Computed values

Q: What does r2SCAN give for H interstitial in amorphous In-Ti-O (In:Ti = 5:1) (N = 155 atoms, sample 5, E$_F$ − E$_{CBM}$ = 0, with respect to ½H$_2$) (remark: a learned potential made the glass; not checked against measurements; includes a lasting rearrangement of the glass)?
A: The formation energy at the most stable site (charge -1, as a hydroxyl beside two trapped electrons) is 0.21 eV.

Q: What does B3LYP-D4/C-PCM give for the third activated complex of the reaction in which an aqueous HF$_2$⁻ ion breaks the silicon–germanium bond of the SiGe model compound Si(GeH$_3$)(OH)$_2$-GeH$_3$ (6 further explicit waters, etchant at 1 mol/L, associative path; at this point: H transfer)?
A: The Si-Ge distance (bond to the leaving group) is 4.153 Å and the magnitude of the imaginary frequency is 1168 cm-1.

Task: estimate the RPBE result for a lone Zn adatom on stepped Rh(111) at the B step (triangular microfacet) (remark: the same calculation in r2SCAN+rVV10 missed its lab check on metal adatoms).
Answer: adsorption energy at the step's foot, from the free atom (negative if bound) -1.759 eV

Q: What does HSE06 give for a Nb$_{Cu}$ center in Cu2 O1 (space group Pn-3m, #224) (remark: spin-orbit coupling matters here, and is left out; less sure for a partly filled d or f shell)?
A: The transition level above valence band (+1/0) is 0.91 eV, the transition level below conduction band (+1/0) is 1.13 eV, the transition level above valence band (0/-1) is 1.83 eV and the transition level below conduction band (0/-1) is 0.20 eV.

Q: What does PBEsol on HSE06 geometries give for the C$_{O}$-N$_{O}$ complex in monoclinic ZrO$_2$ (space group P2$_1$/c, #14) (charge 0, spin 1/2, on the O site with 4 Zr at a mean 2.21 Å and the O site with 3 Zr at a mean 2.09 Å, about C1 symmetry, nucleus: N with 1 C at 1.41 Å and 3 Zr at 2.11 to 2.56 Å, part of the defect and with the most spin) (remark: this charge is never the stable one)?
A: The isotropic ¹⁴N hyperfine coupling a is 7.63 MHz, the axial ¹⁴N hyperfine coupling b (A∥ = a + 2b) is 15.2 MHz, the quadrupole coupling eQVzz/h of ¹⁴N is -2.50 MHz and the net spin on the atom (in its Voronoi cell) is 0.316 electrons.

Task: estimate the r2SCAN+rVV10 result for a 3-atom Re cluster on bare C54 TiSi$_2$, (001) face (most stable horizontal arrangement) (remark: the flat form may be barely stable, or a saddle; the thin slab distorts; the surface is metastable, as it has a lower form).
Answer: shortest Re-Re distance within the cluster 2.44 Å, shortest distance to a surface Si atom 2.32 Å, net Bader charge on the cluster -2.49 e, net Hirshfeld spin moment on the cluster 0.8 μB and adhesion energy against the free cluster frozen in this shape (positive if bound) 13.18 eV

Task: estimate the r2SCAN result for Hf diffusion along the Σ7 (21-30)[0001] symmetric tilt grain boundary in hcp Ru (remark: this method missed its lab check; may depend on the cell's width).
Answer: activation energy including any defect formation (along [0001]) 3.82 eV, activation energy in the easiest direction minus the bulk's -1.05 eV and activation energy in the easiest direction minus the bulk's, plus the segregation energy -2.97 eV

Task: estimate the ωB97M-V/SMD//B3LYP-D4 result for the Si–N bond-breaking step in the wet etching of SiCN (modeled by the Si(CH$_3$)$_2$(NH$_2$)-NHSiH$_3$ cluster) by aqueous HF with HCl (extra explicit H2O: 3, etchant: 1 mol/L, preassociated, mechanism: associative) (remark: this method missed its lab check; the vibrations don't confirm a saddle).
Answer: Gibbs energy of the third transition state relative to the separated reactants (Si-N breaks, 25 °C) -65.4 kJ/mol

Q: What does r2SCAN+rVV10 give for the reaction In-O + NH3 → In-NH2 + H-O of one molecule with one In-O bond in amorphous phase of In$_2$O$_3$ (one typical site: 2.16 Å bond, attacked In with 6 O neighbors, leaving O with 4 In neighbors, angles to the bond 100°, 110° and 127°) (remark: barely checked against measurements; a learned potential made the glass; other bonds change too; probably about 0.2 eV too low, to judge by coupled cluster on molecules; the search is unsure in glasses with a metal; includes the molecule's move from another atom, where it may react more easily)?
A: The activation barrier (from the molecule's lowest state beside the bond) is 0.50 eV.

Q: What does ωB97X-D3(BJ) give for gaseous NbPhCl4⁻ (doublet, anion of: tetrachloro(phenyl)niobium)?
A: The lowest Hirshfeld spin population on one Cl atom is 0.01 and the highest Hirshfeld spin population on one Cl atom is 0.06.

Q: What does r2SCAN give for the Ca$_{Hf}$-H$_{i}$ complex in monoclinic HfO$_2$ (total magnetic moment 1 μB for q = -2 and 0 μB for q = -3, metastable configuration at q = -2) (remark: one charge is never the lowest (negative U); the pair isn't bound at some charges; such values missed their lab check)?
A: The relaxation energy (charge -2, from the geometry of charge -3) is 1.51 eV, the Huang Rhys factor (charge -2, from the geometry of charge -3) is 51, the effective phonon energy (charge -2, along the -2/-3 configuration coordinate) is 26 meV, the relaxation energy (charge -3, from the geometry of charge -2) is 2.11 eV, the Huang Rhys factor (charge -3, from the geometry of charge -2) is 57 and the effective phonon energy (charge -3, along the -2/-3 configuration coordinate) is 34 meV.

Q: What does r2SCAN ΔSCF give for the metal atom (of those within 4 Å) whose 1s level changes most at an O vacancy (charge +2) in amorphous Ga-Zn mixed oxide with a molar Ga-to-Zn ratio of 1:2 (remark: not checked against measurements; a learned potential made the glass; some sites include a lasting rearrangement of the glass)?
A: The scatter (1σ) of the core-level Ga 2p binding-energy shift (over 6 sites where that is Ga) is 0.47 eV.

Q: What does PBEsol ΔSCF on r2SCAN+rVV10 geometries give for a Ti atom (in C3H9O3Ti; bonded to 3 O, and to 2 O of the surface) of the adsorbed product of the step O-H* + Ti(OMe)4 → O-Ti(OMe)3* + MeOH on hydroxylated anatase TiO$_2$(001) slab with 4.7 terminally bound OH per nm² of surface (surface coverage 0.78 nm⁻²) (remark: its lab check passed, but had no case like this; the real surface's full reconstruction is left out; the product may have lower forms; less sure for a transition metal in a compound)?
A: The core-level Ti 2p3/2 binding-energy shift (relative to the substrate's own line) is -0.37 eV.

Q: What does r2SCAN-D4/SMD//B3LYP-D4 give for H$_3$PO$_4$-mediated Sn–O bond scission in the SnO$_2$ model cluster SnF$_3$-OSn(OH)$_3$ in water (microsolvated by 3 additional H2O, etchant at 1 M, associative route (new group binds the metal first), not the lowest identified) (remark: this method missed its lab check; rough, as a constrained structure stands in for a saddle; the metal has fewer neighbors than in many solids, so may react far more easily than its film; the metal may hold too few waters; ωB97M-V's barriers on metals are below measured ones; forms with a further bridge, which can be much lower, were left out)?
A: The Gibbs energy barrier at 25 °C (largest rise from the reactants or any minimum reached first) is 70.5 kJ/mol.

Task: estimate the r2SCAN result for K migration by the vacancy mechanism in ScAl (space group Pm-3m) (on Sc's site, paired with a vacancy of Sc, rich limits set by the pure elements or spontaneous vacancies, ignoring other compounds) (remark: this method missed its lab check; the whole cell distorts, so it may depend on the cell's size; may not be converged with the cell's size; an upper bound; diffusion in real samples may be far faster).
Answer: activation energy of diffusion with equilibrium vacancies (Sc-rich) 2.98 eV and activation energy of diffusion with equilibrium vacancies (Al-rich) 2.00 eV

Task: estimate the LAK with a full core hole on r2SCAN geometries result for an O atom (neighbours Ga at 1.84 Å (which has 4 O), Ga at 1.96 Å (5 O), Zn at 2.02 Å (4 O); 1.92 Å from the defect) at an O vacancy (charge +2; the missing O was bonded to 2 Ga and 1 Zn; nearest metals Ga at 1.9 Å, Ga at 2.0 Å, Zn at 2.2 Å, Zn at 3.1 Å and Ga at 3.2 Å) in amorphous Ga-Zn oxide (Ga:Zn = 1:1) (1 eV broadening, energy scale calibrated to ZnO's measured peak) (remark: not checked against measurements; a learned potential made the glass).
Answer: peak cross-section of the O K-edge absorption (1st of 2 peaks) 1.04 Mb and peak cross-section of the O K-edge absorption (2nd of 2 peaks) 0.43 Mb

Q: What does r2SCAN give for an O atom (of a hydroxyl; neighbours In at 2.20 Å (which has 6 O), In at 2.20 Å (7 O), In at 2.48 Å (6 O); H at 0.989 Å; 0.99 Å from the defect) at interstitial H (charge +1; as a hydroxyl; nearest metals In at 2.5 Å, In at 2.6 Å, Ga at 2.6 Å, In at 3.0 Å and In at 3.3 Å) in amorphous In-Ga mixed oxide with a molar In-to-Ga ratio of 2:1 (remark: not checked against measurements; a learned potential made the glass; without the cell's charged background, about 0.2 eV higher per unit of positive charge; with the core hole its sign may differ)?
A: The initial-state O 1s binding-energy shift (relative to its element's mean in the defect-free film) is 0.71 eV and the initial-state O 1s binding-energy shift (relative to the same atom without the defect) is 1.11 eV.

Q: What does r2SCAN give for Ge:Zn (Fd-3m, [Zn] = 3.4×10²⁰ cm⁻³, 0.781% of Ge sites) (periodic dopants in charge state q = 0, undoped lattice parameters from r2SCAN, w/o SOC, CB edge taken as E$_c$(L)) (remark: the same calculation in HSE06 missed its lab check; the mass is rough, as the band is strongly mixed)?
A: The optical effective mass of the holes is 0.302 m_e and the unscreened plasma energy is 1.77 eV.

Q: What does G0W0@ωB97X-D3(BJ)//ωB97X-D3(BJ) give for gaseous InMe2(OiPr) (name: isopropoxodimethylindium) (remark: not checked against measurements)?
A: The binding energy of occupied level 8 (counted from the highest, with levels of like energy grouped) is 14.5 eV, the binding energy of occupied level 9 (counted from the highest, with levels of like energy grouped) is 14.9 eV, the binding energy of occupied level 10 (counted from the highest, with levels of like energy grouped) is 15.8 eV, the binding energy of occupied level 11 (counted from the highest, with levels of like energy grouped) is 18.6 eV, the binding energy of occupied level 12 (counted from the highest, with levels of like energy grouped) is 21.8 eV and the binding energy of occupied level 13 (counted from the highest, with levels of like energy grouped) is 22.1 eV.

Task: estimate the HSE06 ΔSCF on r2SCAN+rVV10 geometries result for a C atom (in C2H5Zn; bonded to 3 H and C) of the adsorbed product of the step ZnEt2 → ZnEt* + Et* on bare InAs(110) (coverage 0.64 per nm²) (remark: not checked against measurements; the product may have lower forms).
Answer: core-level C 1s binding-energy shift (relative to C bonded to 3 H and C in gaseous ZnEt2) -0.81 eV

Task: estimate the HSE06 result for a W$_{In}$ center in Ga1 In1 O4 Zn1 (space group P2/m, #10) (Ga and Zn ordered in rows, charge +1, spin 1, on the In site with 6 O at a mean 2.19 Å, about C2h symmetry, nucleus: O with 1 Ga at 1.96 Å and 3 In at 2.19 to 2.23 Å, 3.94 Å from the atom with the most spin, mean of 4 alike) (remark: sensitive to the k-mesh).
Answer: principal ¹⁷O hyperfine value (smallest in size) -2.03 MHz, principal ¹⁷O hyperfine value (middle in size) -2.28 MHz, principal ¹⁷O hyperfine value (largest in size) -3.62 MHz and core-polarization part of the isotropic ¹⁷O hyperfine coupling 0.23 MHz

Task: estimate the harmonic transition-state theory on RPBE//rev-vdW-DF2 result for the reaction CH$_2$CHCH$_2$* → CH$_2$CCH$_2$* + H* on Ni-terminated δ-Ni$_2$Si(100) (axes b < a < c) precovered with 1.9 Cl per nm² (slab cell with a surface area of 1.05 nm²).
Answer: log10 of the forward rate constant in s⁻¹ (200 °C) -0.3, log10 of the forward rate constant in s⁻¹ (300 °C) 2.0 and log10 of the forward rate constant in s⁻¹ (400 °C) 3.6

Task: estimate the HISS result for In on the As site near the interface of HfO$_2$ on In-terminated InAs(001) (5.0 Å into the InAs from interface 2, the lower cation-terminated (001) face of InAs against HfO2, at a site bonded to 4 In) (remark: one site in one model; a metastable level in HSE06; includes a wider rearrangement of the stack; its depth differs with its charge; the same calculation in HSE06 missed its lab check).
Answer: transition level above valence band of InAs (+4/+3) 0.17 eV

Task: estimate the HISS result for O-deficient site (V_O) with 2 F added, close to the monoclinic HfO$_2$(001)/a-SiO$_2$ interface (0.6 Å from interface 1 on the amorphous SiO$_2$ side) (remark: one site in one model; a metastable level in HSE06; involves a charge at which the stack's own anions bond to each other; the same calculation in HSE06 missed its lab check).
Answer: transition level above valence band of monoclinic HfO2 (+2/+1) 1.76 eV

Q: What does RPBE on r2SCAN geometries give for Bi_Hf in a-Hf$_{41}$Si$_{11}$N$_{48}$ (site-averaged) (remark: not checked against measurements; a learned potential made the glass)?
A: The substitution energy (against bulk Bi and bulk Hf) is 4.02 eV.

Q: What does TASK give for Zn substituting for Hf near the a-HfO$_2$/a-In$_3$GaZn$_2$O$_8$ interface (1.7 Å from interface 2 in a-HfO$_2$, coordinated by 6 O) (remark: one site in one model; shallow levels aren't counted)?
A: The stable charge with the Fermi level at the VBM of amorphous In3GaZn2O8 is 2 e and the stable charge with the Fermi level at the CBM of amorphous In3GaZn2O8 is -2 e.

Task: estimate the r2SCAN with semicore states result for an O atom (bonded to 2 In and 2 Ga at 1.94 to 2.36 Å) in amorphous In-Ga mixed oxide with a molar In-to-Ga ratio of 1:2 (defect-free quenched configuration #7) (remark: such values missed their lab check; a learned potential made the glass; the sign means little, as η is near 1).
Answer: quadrupole coupling C_Q of ¹⁷O -2.32 MHz

Q: What does optB88-vdW//rev-vdW-DF2 give for the SiH$_2$I$_2$* → SiHI$_2$* + H* step on IrSi(011) with Si termination, axes b < a < c, and 19.1 Ir per nm² preadsorbed (slab cell with a surface area of 1.57 nm²) (remark: the same calculation in rev-vdW-DF2 missed its lab check on clean surfaces' barriers; the saddle has no imaginary mode on a rigid slab; the surface itself rearranges)?
A: The energy of the transition state relative to the gas-phase reactant is -1.33 eV.

Q: What does r2SCAN+rVV10 give for a freestanding (0001)-oriented film of wurtzite ZnO (P63mc, 6 cation layers thick) (2×2 slab, Cl⁻ on the positive side and H⁺ on the negative side, each at a coverage of 3 per 36 Å²) (remark: not checked against measurements)?
A: The mean bond length in cation layer 1 (counted from the polarization's positive face) is 2.169 Å, the mean bond length in cation layer 2 (counted from the polarization's positive face) is 1.976 Å, the mean bond length in cation layer 3 (counted from the polarization's positive face) is 1.976 Å, the mean bond length in cation layer 4 (counted from the polarization's positive face) is 1.977 Å, the mean bond length in cation layer 5 (counted from the polarization's positive face) is 1.979 Å and the mean bond length in cation layer 6 (counted from the polarization's positive face) is 1.971 Å.

Q: What does ωB97X-D3(BJ) give for the gas-phase reaction Ru(dmbd)(CO)2 + C6H5OH → RuH(OC6H5)(dmbd)(CO)2 (second reactant: a molecular model of a phenolic hydroxyl; surface modeled: an oxidised carbon mask, or a resist; dmbd: 2,3-dimethylbutadiene)?
A: The Hirshfeld charge on the Ru in the product is 0.33 e.

Q: What does PW6B95-D3(BJ)//ωB97X-D3(BJ) give for the vapor-phase conversion of Sn(CH$_3$)$_4$ and BH$_3$ into SnH(CH$_3$)$_3$ and BH$_2$CH$_3$ by exchange of ligands (remark: not checked against measurements)?
A: The activation enthalpy at 298 K (from separated reactants, singlet path) is 10.3 kJ/mol.

Task: estimate the r2SCAN ΔSCF result for a Zr atom (bonded to 4 O at 2.20 to 2.29 Å and 1 N at 2.27 Å; bonded to the added N; 2.4 Å into the orthorhombic Hf0.5Zr0.5O2 from the electrode's outer plane that the polarization points towards) at interstitial N (1.4 Å outside the electrode's outer plane that the polarization points towards) in a stack of orthorhombic Hf$_{0.5}$Zr$_{0.5}$O$_2$ sandwiched between two TiN(111) electrodes (remark: atoms' shifts narrowly missed their lab check; one small model of the interface; the stack's own moments are left out; without the defect, a final state screened by an electron from the metal, up to 1 eV under the poorly screened one; a final state screened by an electron from the metal, up to 1 eV under the poorly screened one).
Answer: core-level Zr 3d binding-energy shift (relative to the same atom without the defect) 0.37 eV